Calculated properties

1. Ca2Ta2Ni11Pd in I4/mmm, No. 139: MACE-MPA-0 (machine-learned potential) E_form -0.14 eV/atom
2. BaLa3Sr4Zn2 in Amm2: vdW-DF-cx (remark: doubtful: it includes the strain energy of another functional's geometry) E_form 0.01 eV/atom
3. Cd4MgZn3S2Te6 in Cm: PBEsol E_form -0.47 eV/atom
4. Ti3GaO6 in R3, No. 146: r²SCAN E_form -2.88 eV/atom
5. LaC8 in P6/mmm, No. 191: r2SCAN+SOC E_form -0.18 eV/atom
6. Al2Si2SO5 in Cm, No. 8: LDA E_form -2.68 eV/atom
7. Mg2La3In4 in C2/m, No. 12: PBEsol E_form -0.47 eV/atom
8. Cd3Hg2STe4 in P1: PBEsol (remark: doubtful: it relaxed to a cell whose proportions differ from the given one's by over 8%) E_form -0.31 eV/atom